Simulation summary

Q: What does MACE-MPA-0+D3(BJ) (machine-learned potential) give for Zr₄O₄TeS₃ in I4mm, #107?
A: The heat of formation is -2.50 eV per atom.

Task: estimate the HSE06 hybrid DFT result for BaEuTi2O5 in I4mm (remark: doubtful: it includes the strain energy of another functional's geometry).
Answer: heat of formation -2.95 eV per atom

Q: What does SevenNet-0 (machine-learned potential) give for Bi₃SbS₂Se₂Te₂ in Cm, #8 (remark: doubtful: it includes the strain energy of another functional's geometry)?
A: The heat of formation is -0.32 eV per atom.

Q: What does MACE-MPA-0 (machine-learned potential) give for NbCoP in Pnma, #62?
A: The heat of formation is -0.91 eV per atom.

Task: estimate the r2SCAN+SOC result for MgPtIn in F4̄3m, #216 (remark: doubtful: it includes the strain energy of another functional's geometry).
Answer: heat of formation -0.65 eV per atom

Q: What does r2SCAN meta-GGA give for Ti2Mn3Te4 in Cm (remark: doubtful: it includes the strain energy of another functional's geometry)?
A: The heat of formation is -0.47 eV per atom.

Task: estimate the MACE-MPA-0 (machine-learned potential) result for Fe4Co in Fmmm.
Answer: heat of formation -0.01 eV per atom

Q: What does MS0 give for NaLiTiF₆ in P312, #149?
A: The heat of formation is -3.28 eV per atom.

Task: estimate the N12 result for Sn₂Si₅C in Pm, #6.
Answer: heat of formation 0.34 eV per atom

Task: estimate the r2SCAN+rVV10 result for ReB2-type ruthenium diboride (remark: doubtful: it includes the strain energy of another functional's geometry).
Answer: heat of formation -0.29 eV per atom

Q: What does DFT (PBEsol) give for Ti₃Co₂Ga₃ in P6̄2m, #189?
A: The heat of formation is -0.54 eV per atom.

Q: What does HSE06 hybrid DFT give for TaCoNiAl in F4̄3m, #216 (remark: doubtful: it includes the strain energy of another functional's geometry)?
A: The heat of formation is -0.28 eV per atom.

Q: What does PET-OMAD-S (machine-learned potential) give for Ti4Nb2Mo in P-1?
A: The heat of formation is -0.01 eV per atom.

Task: estimate the SG4 result for ordered GaP₀.₂As₀.₆Sb₀.₂ in Cm, #8 (remark: doubtful: it includes the strain energy of another functional's geometry).
Answer: heat of formation -0.23 eV per atom

Task: estimate the DFT (PBEsol) result for Sr₂VInAl₂S₈ in P4̄2m, #111.
Answer: heat of formation -1.27 eV per atom

Task: estimate the r2SCAN meta-GGA result for Fe₃CoNi₃ in R3m, #160.
Answer: heat of formation 0.02 eV per atom

Q: What does PET-MAD-S 1.6 (machine-learned potential) give for TiV₂Mo in F4̄3m, #216?
A: The heat of formation is -0.05 eV per atom.

Task: estimate the HSE06 hybrid DFT result for Sc2TeS in R3m (remark: doubtful: it includes the strain energy of another functional's geometry).
Answer: heat of formation -1.68 eV per atom

Q: What does PET-MAD-S 1.6 (machine-learned potential) give for Sc₂RuIr in Fm3̄m, #225?
A: The heat of formation is -0.91 eV per atom.

Task: estimate the optB88-vdW result for a sheet of HfZrTiS6 in Cm (1 layer) (remark: doubtful: it includes the strain energy of another functional's geometry).
Answer: heat of formation -1.64 eV per atom

Q: What does HSE06 hybrid DFT give for CaMg₄Pd₂ in P4₂/mnm, #136 (remark: doubtful: it includes the strain energy of another functional's geometry)?
A: The heat of formation is -0.54 eV per atom.

Q: What does DFT (PBEsol) give for CuInSn in P4₂/mmc, #131?
A: The heat of formation is -0.03 eV per atom.

Task: estimate the DFT (PBEsol) result for LaCe₂In₂ in Imm2, #44.
Answer: heat of formation -0.28 eV per atom

Q: What does DFT-LDA give for CaBiBS₄ in C2/m, #12 (remark: doubtful: it includes the strain energy of another functional's geometry)?
A: The heat of formation is -0.94 eV per atom.